Simulation summary

optB86b-vdW on r²SCAN geometries gives Hf dissolved in niobium carbide (NbC) in Fm-3m (chemical potentials bounded by the elemental phases or spontaneous vacancy formation, competing compounds not considered) (remark: the same calculation in r2SCAN missed its lab check; this route is in doubt) an activation energy for Nb-vacancy-mediated diffusion at equilibrium under Nb-rich conditions, referenced to the most stable site of 8.80 eV and a C-rich equilibrium activation enthalpy of diffusion via V_Nb, with its most stable site as the zero of energy of 8.68 eV.

r²SCAN gives an O atom (bonded to 3 Ga; 2.80 Å from the defect) at an O vacancy holding one H (charge -1; as H on metal; the missing O was bonded to 3 Ga; nearest metals Ga at 1.7 Å, Ga at 1.7 Å, Ga at 2.0 Å, Ga at 3.3 Å and Ga at 3.3 Å) in Ga2O3 in the amorphous phase (remark: not checked against measurements; a learned potential made the glass; metals trap two of the electrons; without the cell's charged background, about 0.2 eV higher per unit of positive charge; with the core hole its sign may differ) an initial-state O 1s core-level shift (CLS) from the mean O binding energy in the defect-free film of -0.10 eV and an initial-state oxygen 1s core-electron binding energy minus that of the same atom without the defect of -0.28 eV.

rev-vdW-DF2 predicts that the band of the O-H stretch of hydrogen-bonded OH bonded to two Hf (one mode per cell) at the reacting site before the step O-H* + O-HfCl3* → (O)2HfCl2* + HCl (earlier: HfCl4 binds at O-H and loses Cl as HCl) on amorphous HfO2 with 6.7 OH per nm² (1.2 nm² cell) (remark: one small patch, and a learned potential made the glass) has an avg. bond length (stretching bonds) of 1.039 Å.

harmonic transition-state theory on r²SCAN+rVV10//rev-vdW-DF2 gives the reaction MoO2(acac)2* → MoO(acac)2* + O* on Mo(110) precovered with 1.1 acac per nm² (1.75 nm² cell, acac: acetylacetonate) (remark: the same calculation in rev-vdW-DF2 missed its lab check on clean surfaces' barriers; the program warned about an electronic state; the saddle has no imaginary mode on a rigid slab; the search may have missed a lower arrangement of the layer; may be too fast, as any rise to the separated fragments isn't counted) a log10 of the rate constant of the forward reaction in s⁻¹ at 200 °C of 7.9, a log10 of the rate constant of the forward reaction in s⁻¹ at 300 °C of 8.7 and a log10 of the rate constant of the forward reaction in s⁻¹ at 400 °C of 9.3.

r²SCAN ΔSCF on r²SCAN+rVV10 geometries predicts that an O atom (bonded to C and Si, and to Ru of the surface; one of 2 alike) of intact adsorbed Si(nPr)(OMe)3 on Ru(0001)-p(2×2)-O (θ = 1/4, hcp sites) (coverage = 0.57/nm2) (remark: its lab check passed, but had no case like this) has an O 1s binding energy (referenced to the Fermi level, calibrated to one measured line) of 532.55 eV.

PBEsol on HSE06 geometries predicts that Pd_Sn in cassiterite (tin dioxide) (charge +1, spin 1/2, about C2v symmetry, nucleus: Pd with 6 O at 1.95 to 2.00 Å, part of the defect, 1.95 Å from the atom with the most spin) has a net unpaired spin inside the atomic Voronoi polyhedron of 0.236 electrons.

r²SCAN predicts that Mg substituting for Si at an a-type threading edge dislocation (TED) in silicon carbide (SiC) in P6_3mc (4H, Burgers vector b = 1/3⟨11-20⟩, dislocation line ∥ [0001], (1-100) glide plane, most stable core found, one defect every 10.1 Å along the dislocation) (remark: this method missed its lab check in Si; may not be converged with the cell's size; a better reconstructed core would probably bind less) has an Eb to the dislocation (Eb > 0 attractive), EF − E_VBM = 0.69 eV of 4.15 eV and an Eb to the dislocation (Eb > 0 attractive), EF − E_VBM = 1.38 eV of 2.94 eV.

harmonic transition-state theory on rev-vdW-DF2 predicts that CH3CNC(CH2)CH2* dissociating to CH3CNC(CH)CH2* + H* on Al/Cu-terminated θ-CuAl2(101) (remark: this method missed its lab check on barriers; the surface itself rearranges) has a log10 of the rate constant of the forward reaction in s⁻¹ at 200 °C of -1.5, a log10 of the rate constant of the forward reaction in s⁻¹ at 300 °C of 1.0, a log10 of the rate constant of the forward reaction in s⁻¹ at 400 °C of 2.8 and a lg(k_rev/s⁻¹) at 300 °C, site-normalised, unit coverages of 5.8.

PBE0-D3(BJ)//ωB97X-D3(BJ) predicts that the gas-phase dissociation Pt(MeCp)HMe2 → PtHMe2 + MeCp (remark: not checked against measurements) has a ΔE_diss(0 K) of 3.27 eV.

PBE0-D3(BJ)//ωB97X-D3(BJ) predicts that the post-reaction complex of the gas-phase protolysis Rh(CH2CHCH2)(CO)2 + CH3CH2OH → Rh(CH3CH2O)(CO)2 + CH3CHCH2 (spin multiplicity 1) (remark: not checked against measurements) has an enthalpy relative to the separated reactants at 298 K of 5.7 kJ/mol.

G0W0@ωB97X-D3(BJ)//ωB97X-D3(BJ) predicts that gaseous MoCl3(OtBu) (name: (tert-butoxo)trichloromolybdenum) (remark: not checked against measurements) has an IE of occupied level 7, numbered from the top with degenerate levels merged of 12.1 eV, an IE of occupied level 8, numbered from the top with degenerate levels merged of 12.4 eV, an IE of occupied level 9, numbered from the top with degenerate levels merged of 12.4 eV, an IE of occupied level 10, numbered from the top with degenerate levels merged of 12.5 eV, an IE of occupied level 11, numbered from the top with degenerate levels merged of 12.8 eV and an IE of occupied level 12, numbered from the top with degenerate levels merged of 13.1 eV.

ωB97M-V/SMD//B3LYP-D4 gives the SiH(OH)2-NHSiH3 + NH4⁺/HF2⁻ reaction in water (Si–N cleavage, silicon nitride cluster model) (associative mechanism, 3 additional explicit waters, preformed etchant complex at 1 mol/L) (remark: this method missed its lab check) an electronic energy of the reactant complex relative to the isolated reactants of -48.9 kJ/mol, an electronic energy of TS1 (Si–F bond formation) relative to the isolated reactants of -20.5 kJ/mol, an electronic energy change from the separated reactants to the first intermediate (adduct) of -37.0 kJ/mol, an electronic energy of the second transition state (hydrogen transfer) with respect to the isolated reactants of -23.6 kJ/mol, an INT2 (adduct) electronic energy relative to infinitely separated reactants of -81.4 kJ/mol and an electronic energy of TS3 (Si-N bond cleavage) relative to the separated reactants of -66.7 kJ/mol.

r²SCAN+rVV10 predicts that the reaction O-H* + Ta(OEt)5 → O-Ta(OEt)4* + EtOH (first ligand exchange) on hydroxylated α-Al2O3(0001) surface bearing 15.3 bridging OH per nm² (slab area 1.37 nm² per cell) (remark: not checked against measurements) has an E_ads before reaction (negative = bound) of -2.12 eV, a reaction energy from separated reactants to separated products of -0.48 eV, a reaction energy from separated reactants to separated products at the most favorable site found of -1.34 eV, a reaction energy ΔE from non-interacting reactants to adsorbed products, desorption not included of -2.12 eV and an E_des of the gas-phase product of 1.64 eV.

ωB97X-D3(BJ) predicts that the gas-phase protolysis Pt(MeCp)(CH3)3 + CH3C(O)OH → Pt(CH3C(O)O)(CH3)3 + MeCpH (MeCpH: 1-methylcyclopentadiene) has a d(Pt-C) for the reacting bond of reactant 1 of 2.31 Å, a Mayer bond order in reactant 1 of the Pt–C bond involved in the reaction of 1.36, a net charge on the Pt atom in reactant 1 by Hirshfeld partitioning of 0.49 e, a length of the reacting H–O bond in the second reactant of 0.97 Å and a Mayer bond index for the H-O bond that reacts in the second reactant of 0.95.

r²SCAN+rVV10 gives one Br atom on suspended graphene containing a double vacancy with its 4 rim C atoms replaced by N (remark: the atom probably desorbs more easily than it passes) a zero-point-energy correction to the through-sheet barrier measured from the adsorption minimum of 0.02 eV.

r²SCAN+rVV10 gives the band of the rock of CH3 bonded to Si (the highest in wavenumber of 3 such; 2 modes per cell) at the reacting site after the step O-H* + SiMe3(NEt2) → O-SiMe2(NEt2)* + CH4 on amorphous SiO2 surface model (OH coverage = 4.1 nm⁻²) (supercell cross-section 1.5 nm²) (remark: not checked against measurements; one small patch, and a learned potential made the glass; the product may have lower forms) an out-of-plane IR intensity per cell of 28 km/mol.

LDA predicts that monoclinic (P21/c) ZrO2 with Se on 1.56% of the anion sites (no applied stress or strain, modeled with a Zr32O63Se cell) (remark: not checked against measurements) has an E − E_Pca2_1 of -46.6 meV per formula unit.

PBEsol gives Pca2₁ Hf0.25Zr0.75O2 with 6.25% Ba on cation sites, compensated by vacancies on 3.12% of O sites (fully relaxed, one Zr23Hf7Ba2O62 SQS, lowest unconstrained polarization switching pathway found for 32 f.u.) (remark: not checked against measurements) a polarization switching barrier of 24.1 meV per formula unit.

HSE06 predicts that Cr_C in cubic diamond (carbon) (charge -1, spin 1/2, about D2d symmetry, nucleus: C with 4 C at 1.54 to 1.56 Å, 2.95 Å from the atom with the most spin, mean of 8 alike) has a ¹³C hyperfine A-tensor eigenvalue closest to zero of 0.13 MHz, a middle principal component of the carbon-13 HFC tensor (ordered by magnitude) of -2.11 MHz, a principal ¹³C hyperfine coupling constant of largest magnitude of -2.29 MHz and a core-polarization contribution to the ¹³C isotropic hyperfine coupling constant of 0.14 MHz.

r²SCAN ΔSCF on r²SCAN+rVV10 geometries gives a surface O atom (bonded to 3 Zr, and to Si of the adsorbate; 0.8 Å below the adsorbate-free surface's top heavy atom) beside intact adsorbed Si(nPr)(OMe)3 on hydroxylated m-ZrO2(-111) at a bridging OH coverage of 4.5 nm⁻² (coverage = 0.75/nm2) (remark: its lab check passed, but had no case like this; a bond of the surface opens) an O 1s core-level binding energy (CLBE, from the surface's pre-adsorption vacuum level, aligned to one measured peak) of 535.60 eV, an O 1s chemical shift referenced to the substrate's own O 1s line of 0.94 eV, an O 1s XPS shift due to initial-state effects, measured from the substrate's own peak of 0.46 eV and an O 1s core-level shift from the substrate line (final-state part only) of 0.48 eV.

HSE06 gives an H interstitial defect near the Si3N4–GaN(1-100) interface (on the a-Si3N4 side, 1.3 Å from interface 2, bonds: 1 N at charge +1, 1 Si at charge -1) (remark: one site in one model; one charge is only metastable; the H stays a proton, with its electrons on the stack's own atoms; its depth differs with its charge; this method missed its lab check) a thermodynamic charge transition level ε(+1/0) referenced to the GaN valence band maximum of 5.12 eV, an EC − Et (+1/0, GaN) of -1.91 eV, a (+1/0) charge transition level above the a-Si3N4 VBM of 4.12 eV and an EC − Et (+1/0, a-Si3N4) of 0.32 eV.

RPBE//rev-vdW-DF2 gives SiH adsorbed on the Si/Ti-terminated Ti5Si3(0001) surface (remark: the same calculation in rev-vdW-DF2 missed its lab check; the program warned about an electronic state) a reaction energy of formation from gaseous SiH4 and gaseous H2 of -0.44 eV.

HSE06 gives a Si vacancy near the interface of Al2O3 on Si(001) (4.6 Å into the Si from interface 2, the lower (001) face of Si against Al2O3, at a site bonded to 4 Si) (remark: one site in one model; this method missed its lab check) an effective correlation energy U (negative for negative-U behavior), charge state +1 of 0.28 eV.

r²SCAN predicts that an O atom (bonded to 1 In, 1 Ga and 1 Zn; to 2 In, 1 Ga and 1 Zn without the defect; 3.38 Å from the defect) at an O vacancy with one H 3.2 Å away (charge -1; as H on metal; the missing O was bonded to 3 In and 1 Ga; the metals nearest to the vacant site are Zn at 1.4 Å, In at 1.8 Å, In at 2.3 Å, Ga at 3.0 Å and Ga at 3.5 Å) in a-InGaZnO4 (low density, 5.53 g/cc) (remark: such values missed their lab check; a learned potential made the glass; metals trap two of the electrons, and in HSE06 such forms are almost never as stable as charge +1; includes a lasting rearrangement of the glass; the sign means little, as η is near 1) has a ¹⁷O quadrupole coupling constant (C_Q) of 3.44 MHz and an EFG asymmetry parameter η of 0.92.

r²SCAN with semicore states gives a Zn atom (bonded to 4 O at 1.87 to 2.08 Å) in amorphous oxide of In and Zn in the atomic ratio 1:1 (pristine, quenched model 5) (remark: such values missed their lab check; a learned potential made the glass) a C_Q(⁶⁷Zn) of -31.5 MHz.

r²SCAN gives an O atom (bonded to 1 In and 2 Ga; 2.26 Å from the defect) at an O vacancy holding one H (charge +1; as H on metal; the missing O was bonded to 3 Ga; nearest metals Ga at 1.5 Å, Ga at 1.9 Å, Ga at 3.4 Å, Ga at 3.6 Å and Ga at 3.6 Å) in amorphous oxide of In and Ga in the atomic ratio 1:5 (remark: such values missed their lab check; a learned potential made the glass; includes a lasting rearrangement of the glass) a ¹⁷O quadrupole coupling constant (C_Q) of 5.90 MHz and an EFG asymmetry parameter η of 0.60.

r²SCAN+rVV10 predicts that the band of the Ir-H stretch of IrH bonded to 9 Ir (one mode per cell) at the reacting site after the step Pt(MeCp)Me3 → C9H15Pt* + H* (Pt(MeCp)Me3 dissociates at a C-H bond of the ring's methyl) on pristine Ir(111) (supercell cross-section 1.0 nm²) (remark: not checked against measurements; the product may have lower forms) has an out-of-plane IR intensity per cell of 0.7 km/mol.

r²SCAN gives a Zn atom (bonded to 4 O; 3.92 Å from the defect) at interstitial H (charge -1; as H on metal; nearest metals Zn at 1.7 Å, Zn at 1.8 Å, Zn at 2.2 Å, Zn at 2.7 Å and Zn at 2.7 Å) in amorphous oxide of In and Zn in the atomic ratio 1:5 (remark: such values missed their lab check; a learned potential made the glass; usually not the lowest form at this charge) a C_Q(⁶⁷Zn) of 34.4 MHz and an EFG asymmetry parameter η of 0.27.

optB88-vdW//rev-vdW-DF2 predicts that SiH2I2* → SiH2I* + I* over Si-terminated TaSi2(10-12) in the presence of 3.9 N(CH3)2 per nm² (cell cross-section 1.53 nm^2) (remark: the same calculation in rev-vdW-DF2 missed its lab check on clean surfaces' barriers; the layer rearranges into a higher form than its reference, and a lower one may exist; any barrier to entering the layer is left out; only an estimate, as no saddle converged) has an Ea,app (from the gas-phase reactant) of 0.36 eV.

r²SCAN on HSE06 geometries predicts that a N_O-C_N pair in sinoite (disilicon dinitride oxide) (charge state -1, total spin 1/2, approximate point group C1) has a net spin magnetization summed over all C sites of 0.73 electrons, a net spin magnetization summed over all N sites of 0.18 electrons, a net spin magnetization summed over all O sites of 0.04 electrons and a net spin magnetization summed over all Si sites of 0.05 electrons.

PBE0-D3(BJ)//ωB97X-D3(BJ) gives the pre-reaction complex of the gas-phase ligand exchange AlF3 + SiCl(CH3)3 → AlClF2 + SiF(CH3)3 (spin multiplicity 1) (remark: not checked against measurements) an enthalpy relative to the separated reactants at 298 K of -84.8 kJ/mol.

HSE06 gives a P_Si-F_O pair in hafnium silicate (HfSiO4) in I4_1/amd (charge +1, spin 1/2, about Cs symmetry, nucleus: O with 1 Si at 1.64 Å and 2 Hf at 2.13 to 2.28 Å, 2.78 Å from the atom with the most spin, mean of 2 alike) (remark: this charge is never the stable one) a local p-channel spin population (PAW-sphere projection) of 0.037 electrons.